First-principles data

C in Fd-3m, complex of a substitutional Be dopant and a substitutional Sn dopant (Be_C–Sn_C), charge -1, spin 1/2, about C3v symmetry, nucleus: C with 4 C at 1.54 Å, 3.95 Å from the atom with the most spin | hybrid DFT (HSE06) | smallest-magnitude principal value of the ¹³C hyperfine tensor 11.9 MHz | intermediate-magnitude principal value of the ¹³C hyperfine tensor 11.9 MHz | largest-magnitude principal component of the carbon-13 HFC tensor 12.5 MHz | core-polarization correction to the ¹³C Fermi-contact hyperfine coupling 0.25 MHz
decomposition of SiBr2I* into SiBr2* and I* over Si/Ti-terminated TiSi2(131) in the C54 phase (lattice constants ordered a < b < c) | harmonic transition-state theory on RPBE//rev-vdW-DF2 (remark: a reactant or product has no intact minimum) | log10(k_f/s⁻¹) at 200 °C 12.0 | log10(k_f/s⁻¹) at 300 °C 12.1 | log10(k_f/s⁻¹) at 400 °C 12.1
one F atom replacing one O atom in a-InGaZnO4 at a reduced density of 5.53 g/cm³, O position, pre-defect bond distances (Å): 1.82 (Zn), 1.90 (Ga), 2.21 (In), 2.49 (In), E_C − E_F = 0, ref. ½F2 and ½O2 | HSE06 (relaxed in HSE06) (remark: a learned potential made the glass; not checked against measurements; one site in one model) | formation energy in charge state +1 -0.01 eV
wurtzite AlN, complex of a Ca atom occupying an Al lattice site and a vacancy on the Al sublattice (Ca_Al–V_Al), net spin moment: 2 μB for charge -2, 1 μB for charge -3, metastable defect configuration for charge -2 | HISS (remark: the pair isn't bound at some charges; such values missed their lab check) | vertical luminescence energy for conduction-band electron capture, initial defect charge -2 2.59 eV | Franck-Condon photoionization energy for electron release from charge -3 4.36 eV | classical (Franck-Condon) emission energy for radiative hole capture at charge -3 2.26 eV | vertical absorption energy for exciting a valence band electron to the defect at charge -2 4.03 eV
the aqueous conversion of [Au(SO4)(OH)(H2O)2] (square planar, singlet, ligand bound by 1 sulfuryl O) to [Au(HSO4)(OH)2(H2O)] (square planar, singlet, ligand bound by 1 sulfuryl O, protonated at sulfuryl O), balanced by liquid water; ligand, in any protonation state: sulfate | PBE0-D3(BJ)/SMD//B3LYP-D4 with no outer waters (remark: not checked against measurements) | ΔG° at 25 °C -2.7 kJ/mol
bilayer Al2Te3 in the α-In2Se3 structure with oppositely polarized layers (tetrahedral sides inward, AcBbA BcCaB stacking), sites labeled bottom to top, uppercase for anions and lowercase for cations | HSE06 on r²SCAN+rVV10 geometries (remark: not checked against measurements) | mean on-site electrostatic potential of the top layer with respect to that of the bottom layer -15.8 mV
reaction ScCp2Cl* → Sc(cyclo[CCHCHCHCH])CpCl* + H* on Al/Sc-terminated Al3Sc(111) precovered with 10.3 Sc per nm², surface cell area 2.03 nm² | rev-vdW-DF2 (remark: this method missed its lab check on clean surfaces' barriers; the surface itself rearranges; it binds differently on the clean surface) | E_TS(covered) − E_TS(clean), both relative to the gas phase -2.37 eV
additional silver atom in the amorphous TiO2 matrix, +1 charge state, average over supercells | DFT (r2SCAN) (remark: a learned potential made the glass) | q_Bader(Ag) at the starting point of migration 0.72 e | total spin moment at the initial state (IS) of the hop 0.0 Bohr magnetons | minimum Ag–neighbour separation at the beginning of the migration path 2.24 Å | E_strain(IS) of the amorphous host, migration 0.32 eV
HfO2 in Pca21, interstitial P | G0W0@r²SCAN + r²SCAN relaxation energies (remark: a lower state may be missing; the guest may have taken a host atom's site; the host's gap may be too narrow; not converged with the cell's size; not checked against measurements) | transition level ε(-1/-3) measured from the VBM 4.30 eV
second transition state in the aqueous cleavage of the Ge-N bond of Ge(OH)3-NHGeH3 (a cluster model of germanium oxynitride) by water, 3 further explicit waters, in pure water, associative path; at this point: Ge-N breaks | ωB97M-V/SMD//B3LYP-D4 | Wiberg bond order between the central Ge and the leaving N 0.05 | net atomic charge of the germanium centre from intrinsic atomic orbitals 1.77 e | net atomic charge of the leaving N from IAO population analysis -0.96 e
EtSH adsorbed on β-Si3N4(0001) with 6.0 Si-H and 6.0 NH per nm², coverage 0.67 per nm², intact | r²SCAN+rVV10 | shortest donor-H-to-acceptor distance in N-H···S hydrogen bonds from the surface 2.60 Å
a parallel bilayer of WSi2N4 sliding from AbBcBbA BcCaCcB to AbBcBbA CaAbAaC stacking, at -4% biaxial strain, sites lettered from the bottom, anions in capitals | rev-vdW-DF2 (remark: not checked against measurements; this method probably binds layers somewhat too strongly) | interlayer binding energy per unit area 23.59 meV/Å² | interlayer slip barrier 8.43 meV per unit cell | lateral sliding barrier divided by the in-plane cell area 1.248 meV/Å²
gaseous ZrCl3(hfac)⁺, doublet, cation of: trichloro(hexafluoroacetylacetonato)zirconium | ωB97X-D3(BJ) | θ_max(Cl–Zr–O) 137 degrees | ∠O–Zr–O 80 degrees
amorphous indium zinc oxide with an atomic In:Zn ratio of 1:3, O atom (bonded to 1 In and 3 Zn; 2.98 Å from the defect) at an O vacancy (charge +2; the missing O was bonded to 1 In and 3 Zn; nearest metals Zn at 2.1 Å, Zn at 2.1 Å, In at 2.5 Å, Zn at 2.8 Å and In at 3.3 Å) | DFT (r2SCAN) (remark: not checked against measurements; a learned potential made the glass; without the cell's charged background, about 0.2 eV higher per unit of positive charge; with the core hole its sign may differ) | initial-state chemical shift of the O 1s binding energy from its mean in the defect-free film 0.41 eV | O 1s BE shift (initial state only, same atom, defective minus pristine) 0.24 eV
ordered Hf0.5Zr0.5O2 in Pc, complex of an Al atom occupying a Hf lattice site and a Ta atom occupying a Hf lattice site (Al_Hf–Ta_Hf), ordered alloy, lowest-energy configuration for each charge state | DD-r²SCAN (remark: not checked against measurements) | acceptor ionization energy (0/-1) 5.33 eV | linear pressure coefficient of ε(0/-1) − E_VBM 18 meV/GPa | pressure coefficient of E_C − ε(0/-1) -5 meV/GPa
OH adsorbed on GaN(10-10), with one OH on each top Ga and one H on each top N, coverage 1.01 per nm², intact | RPBE-D3//r²SCAN+rVV10 (remark: not checked against measurements; at best metastable, as a reacted form is lower in r2SCAN+rVV10) | ΔE_ads (negative means binding) -0.53 eV
bare Rh(111) surface, band of the bend of CH bonded to two C and Ru (mixed with the C-C stretch of CH bonded to two C and Ru; the 4th highest in wavenumber of 6 such; 2 modes per cell) at the reacting site after the step RuCp2 → Ru(C5H5)* + C5H5*, cell area 1.0 nm² | DFT (PBEsol) (remark: such values missed their lab check in r2SCAN+rVV10; the product may have lower forms) | intensity-weighted centroid of the harmonic frequencies 987 cm^-1
hydroxylated α-Al2O3(0001) surface with 15.3 nm⁻² of bridging OH, reaction O-H* + GeCl4 → O-GeCl3* + HCl (first ligand exchange), 1.37 nm² supercell | transition-state theory on HSE06-D3(BJ)//r²SCAN+rVV10 (remark: r2SCAN+rVV10 missed its lab check on barriers) | log10 of the first-order rate constant in s⁻¹ for barrier crossing from the adsorbed state at 300 °C 7.2 | log10 of the first-order rate constant in s⁻¹ for barrier crossing from the adsorbed state at 400 °C 7.9
SiF4 adsorbed on hydroxylated wurtzite ZnO(0001) with 5.6 bridging OH per nm², non-dissociative adsorption, θ = 0.92 nm⁻² | rev-vdW-DF2//r²SCAN+rVV10 (remark: not checked against measurements; the slab has an unscreened polarization field; a bond of the surface opens) | ΔE_ads (negative means binding) -1.45 eV
a shorted capacitor of polar (Pca21) Hf0.5Zr0.5O2 (001) between O-ended IrO2(100) electrodes, 8 cation planes thick, ordered alloy, rutile IrO2 strained to fit the film, abrupt single-domain model, polarization counted from cubic fluorite, with 1/2 O removed for each outermost cation at its top interface, polarized toward the top interface, planes counted from the interface that the polarization points away from | r²SCAN+rVV10 (remark: not checked against measurements; an electrode reconstructed; the film became distorted at an interface) | local density of states at the Fermi energy in cation plane 1 0.051 per eV per cation | local density of states at the Fermi energy in cation plane 2 0.0031 per eV per cation | local density of states at the Fermi energy in cation plane 3 0.00038 per eV per cation | local density of states at the Fermi energy in cation plane 4 2.5e-05 per eV per cation | local density of states at the Fermi energy in cation plane 5 1.7e-05 per eV per cation | local density of states at the Fermi energy in cation plane 6 0.00016 per eV per cation
loss of one O atom from adsorbed HCOOH to the Ru(0001) surface, leaving CHOH* and O*, at a chlorine precoverage of 5.9 atoms per nm², surface cell area 1.02 nm² | harmonic transition-state theory on rev-vdW-DF2 (remark: this method missed its lab check on clean surfaces' barriers; any barrier to entering the layer is left out) | log10 of the reactive sticking probability at 300 °C, assuming no blocking by the layer -7.0
amorphous gallium zinc oxide with an atomic Ga:Zn ratio of 1:5, Ga atom (bonded to 4 O; 3.62 Å from the defect) at an O vacancy holding one H (charge +1; as H on metal; the missing O was bonded to 2 Ga and 1 Zn; nearest metals Ga at 1.9 Å, Ga at 2.0 Å, Zn at 2.6 Å, Zn at 3.0 Å and Zn at 3.4 Å) | DFT (r2SCAN) (remark: not checked against measurements; a learned potential made the glass; without the cell's charged background, about 0.2 eV higher per unit of positive charge; with the core hole its sign may differ) | initial-state chemical shift of the Ga 1s binding energy from its mean in the defect-free film 0.16 eV | Ga 1s BE shift (initial state only, same atom, defective minus pristine) 0.14 eV
monoclinic ZrO2 in P21/c, Al on Zr's site next to Cl on O's site, charge +1, spin 1/2, on the O site with 3 Zr at a mean 2.09 Å, about C1 symmetry, nucleus: Cl with 1 Al at 2.31 Å, 2 Zr at 2.52 to 2.55 Å and 1 O at 2.63 Å, part of the defect, 2.63 Å from the atom with the most spin | PBEsol on HSE06 geometries (remark: this charge is never the stable one) | C_Q(³⁵Cl) 18.7 MHz | Voronoi atomic spin population ρ 0.068 electrons
interstitial Sc atom in sp²-bonded a-BN, charge state +2, E_F at midgap, averaged over the lowest-energy site of each cell | HSE06 on r²SCAN geometries (remark: not checked against measurements; the glass is a bond-switching model; charge or spin leaves the guest in some cells; the guest binds to a flaw of the glass in some cells; the glass settled further in some cells) | solution energy relative to a free scandium atom -6.04 eV
amorphous SiO2 with 4.1 OH per nm², band of the wag of CH2 bonded to C and N (one mode per cell) at the reacting site after the step (O)2Hf(NEtMe)2* + H2O → (O)2Hf(NEtMe)(OH)* + HNEtMe (earlier: Hf(NEtMe)4 binds at O-H and loses NEtMe as HNEtMe, then the grafted group loses NEtMe as HNEtMe to another O-H), 1.5 nm² cell | r²SCAN+rVV10 (remark: such values missed their lab check in r2SCAN+rVV10; one small patch, and a learned potential made the glass; the product may have lower forms) | harmonic wavenumber 1366 cm^-1
amorphous In-Ga oxide (In:Ga = 2:1), O atom (bonded to 2 In and 2 Ga; 2.88 Å from the defect) at an O vacancy holding one H (charge +1; as H on metal; the missing O was bonded to 2 In and 2 Ga; nearest metals In at 1.9 Å, Ga at 2.0 Å, In at 2.1 Å, Ga at 2.9 Å and Ga at 3.6 Å) | LAK on r²SCAN geometries (remark: such values missed their lab check; a learned potential made the glass; includes a lasting rearrangement of the glass; the sign means little, as η is near 1) | ¹⁷O quadrupolar coupling constant C_Q -1.50 MHz
Ir(111) covered by a quarter monolayer of fcc-hollow O in a (2×2) structure, band of the C-C stretch of CH bonded to two C, Ir and Pt (mixed with the C-C stretch of CH bonded to two C and Pt; bend of CH bonded to two C, Ir and Pt; one mode per cell) at the reacting site after the step Pt(MeCp)Me3 → C9H15Pt* + H* (Pt(MeCp)Me3 dissociates at a C-H bond of the ring's methyl), cell area 1.0 nm² | r²SCAN+rVV10 (remark: not checked against measurements; the product may have lower forms) | absolute IR intensity A per cell (E-field perpendicular to the surface) 1.0 km/mol
wurtzite-phase Al0.67Sc0.33N (0001) layer between two grounded Ti-terminated TiN (111) contacts, 8 cation planes thick, ordered alloy with zigzag chains of the rarer cation, rock-salt TiN strained to fit the film, abrupt single-domain model, polarized from bottom to top, with one added N atom in the layer of cation plane 2 from the bottom, one per 55 Å², neutral cell, planes counted from the interface that the polarization points away from | r²SCAN+rVV10 (remark: not checked against measurements; the electrode is strained by up to 5.6%) | local band energy relative to E_F in cation plane 7, with the defect minus without 0.08 eV | local band energy relative to E_F in cation plane 8, with the defect minus without 0.04 eV
breaking of the silicon–oxygen bond of Si(OSiH3)2(OH)-OH, a cluster mimicking SiO2, by the F⁻ anion with the NH4⁺ cation in water, microsolvated by 3 additional H2O, c(preassociated etchant) = 1 mol/L, associative path | r²SCAN-D4/SMD//B3LYP-D4 (remark: this method missed its lab check) | ΔG(separated reactants → reactant complex) at 25 °C 2.7 kJ/mol | first transition-state free energy referenced to the reactants at infinite separation (silicon–fluorine bond formation, 25 °C) 34.1 kJ/mol | relative Gibbs energy of intermediate 1 (adduct, 25 °C, separated reactants = 0) 20.2 kJ/mol | Gibbs energy ΔG at 25 °C of transition state 2 (2 hydrogen transfers) referenced to infinitely separated reactants 46.1 kJ/mol | Gibbs energy ΔG of the 2nd intermediate (addition complex) relative to the infinitely separated reactants at 25 °C 49.2 kJ/mol | G(INT3, adduct) − G(separated reactants) at 25 °C 51.1 kJ/mol
substitutional C on a Si site at the C54 TiSi2(001)/Si-terminated 3C-SiC(111) coincidence interface, area per solute 0.59 nm², commensurate at 3:7 surface cells, twist angle of 10.7°, in-plane strains of 1.6% and 1% in SiC, lattice axes labelled a < b < c | DFT (r2SCAN) (remark: this method missed its lab check; an idealized interface, with no sites tried inside the SiC; includes a transfer of charge that parted faces wouldn't have) | change in ideal work of separation per segregant atom, Rice-Wang thermodynamic model, segregant on the SiC fracture surface (negative if embrittling) 1.36 eV | segregation-induced change in W_sep per unit area (solute staying on the SiC fracture surface) 0.37 J/m²
bare Si(100) in the p(2×2) buckled-dimer reconstruction, C atom (in C4H12NSi; bonded to 2 H, N and C; one of 2 alike) of reacted SiH2(NEt2)2 (split into C4H12NSi (on Si) and C4H10N (on Si)), adsorbate coverage of 0.42 per nm² | r²SCAN ΔSCF on r²SCAN+rVV10 geometries (remark: its lab check passed, but had no case like this; other products may be lower) | E_B(C 1s) (adsorbate-free surface E_vac = 0, calibrated to one experimental line) 291.16 eV
4H-SiC, complex of a B atom occupying a C lattice site and a Si-on-C antisite defect (B_C–Si_C), lowest-energy structure taken separately for each charge | DFT (r2SCAN) (remark: not checked against measurements) | lowest eigenvalue of the elastic dipole tensor in charge state 0 (positive for lattice expansion) 17.5 eV | P_2 (q = 0), elastic dipole tensor eigenvalue with P_1 ≤ P_2 ≤ P_3 (positive for expansion) 32.3 eV | elastic dipole tensor, max. principal value (q = 0, > 0 for expansion) 33.0 eV